Computed values

[transition-state theory on ωB97M-V//r2SCAN+rVV10] β-Si3N4(0001) with 6.0 OH and 6.0 NH per nm², reaction O-H* + SiMe3(NMe2) → O-SiMe3* + HNMe2 (SiMe3(NMe2) = (dimethylamino)trimethylsilane), 1.50 nm² cell, gas at 10 Pa (remark: r2SCAN+rVV10 missed its lab check on sticking probabilities; a higher saddle may lie on the way; the saddle covers only part of the step; the slab has a lower form): Arrhenius activation energy of the reaction from the adsorbed state at 250 °C = 0.56 eV, log k (base 10, k in s⁻¹) for the surface reaction from the adsorbed state at 250 °C = 5.3, log10 of the reverse rate constant in s⁻¹ at 250 °C = -1.1, lg of the reactive collision probability at the surface at 250 °C = -4.6
[DFT (r2SCAN)] H at an interstitial site in amorphous In-Ga-Zn oxide (In:Ga:Zn = 2:1:1 at. ratio), -1 charge, hydroxyl H on an O linked to Zn at 1.97 Å and In at 2.23, 2.30 Å, next O at 1.78 Å from H (remark: a learned potential made the glass; this method's wavenumbers just missed their lab check): O-H stretching frequency in the harmonic approximation = 3281 1/cm, O–H bond distance = 0.987 Å, q_Bader(H) = 0.62 e
[scalar-relativistic PBE0] an isolated pair of neutral V and I atoms, lowest electronic state found, head-on collision, by centre-of-mass energy (remark: not checked against measurements): distance of closest approach at 1 eV = 1.935 Å, distance of closest approach at 3 eV = 1.852 Å, distance of closest approach at 10 eV = 1.672 Å, distance of closest approach at 30 eV = 1.434 Å, distance of closest approach at 100 eV = 1.137 Å, distance of closest approach at 300 eV = 0.870 Å
[DFT (r2SCAN)] an extra Ru atom in amorphous LaAlO3, charge +1, mean over cells' lowest sites (remark: a learned potential made the glass): Ru Bader charge = 0.59 e, total spin magnetic moment = 1 μ_B
[RPBE on r2SCAN geometries] bare Cu(111), one impact of a neutral 5 eV H atom, incident along the normal, on a line that passes 0.71 Å from Cu at the top and 1.90 Å from Cu at the top, slab at 0 K, at the moment of the greatest force on the projectile (remark: not checked against measurements; one trajectory, not a mean; leaves out the loss to the electrons, which may be larger): relative potential energy (reference: substrate at rest, projectile far from the surface) = 2.01 eV
[ωB97M-V//ωB97X-D3(BJ)] polar dissociation of an isolated GaH(NH₂)₂ molecule to Ga(NH₂)₂⁺ and H⁻ by electron impact (remark: not checked against measurements): thermochemical onset at 0 K = 9.37 eV
[r2SCAN+rVV10] bare WC(0001), ending in W, MoOCl4 adsorbed, 0.88 nm² cell: adsorption-induced dipole moment per cell, positive if its positive end points away from the surface = -0.09 e Å, Φ(with adsorbate) − Φ(without adsorbate) = 0.17 eV, zero-point vibrational energy correction to E_ads = -0.01 eV, entropy change on adsorption (harmonic approximation, 250 °C, 1 bar) = -174 J/(mol K)
[r2SCAN with semicore states] amorphous 1:3:2 indium-gallium-zinc oxide, Ga atom (bonded to 4 O at 1.84 to 1.95 Å), pristine, quenched model 3 (remark: such values missed their lab check; a learned potential made the glass): gallium-71 quadrupolar coupling C_Q = 20.3 MHz
[rev-vdW-DF2] subsurface interstitial N under the stepped Ir(211) surface, 1.4 N atoms/nm², most stable site 2.15 to 4.3 Å deep: max. host atom displacement = 0.28 Å, host strain energy E_strain = 1.84 eV
[CCSD(T)//PBE0-D3(BJ)] gas-phase reaction Bi(OSiMe3)3 → Bi(OSiMe3)2 + OSiMe3 (remark: not checked against measurements): reaction enthalpy for bond cleavage at 298 K = 362.7 kJ/mol
[PBE0-D3(BJ)/SMD//B3LYP-D4] the aqueous cleavage of the Ge-H bond of GeF3-H by HF2⁻, 3 further explicit waters, etchant at 1 mol/L, associative path (remark: this method missed its lab check): Gibbs energy change ΔG for forming the prereaction complex from the separated reactants at 25 °C = 32.1 kJ/mol, Gibbs free energy of the first intermediate (adduct) relative to the separated reactants at 25 °C = -16.4 kJ/mol, Gibbs free energy of TS2 (Ge–F bond formation with H transfer) relative to the separated reactants at 25 °C = -2.6 kJ/mol, Gibbs energy ΔG of the 2nd intermediate (addition complex) relative to the infinitely separated reactants at 25 °C = -11.6 kJ/mol, Gibbs energy of the third transition state relative to the separated reactants (Ge-H breaks and H transfer, 25 °C) = 40.4 kJ/mol, Gibbs free energy of the product complex relative to the separated reactants at 25 °C = -58.8 kJ/mol
[transition-state theory on rev-vdW-DF2//r2SCAN+rVV10] pristine W(110), reaction HfCp(NMe2)3 → C11H22HfN3* + H* (by C-H scission; HfCp(NMe2)3 = (cyclopentadienyl)tris(dimethylamido)hafnium) at a full inhibitor layer of pyrrole (bound by pyrrole → C4H4N* + ½ H2; 4.7 per nm²), less one molecule per cell,, 1.48 nm² slab cell, gas phase at 10 Pa (remark: not checked against measurements; with estimated vibrations): log k (base 10, k in s⁻¹) for the surface reaction from the adsorbed state at 250 °C = 1.2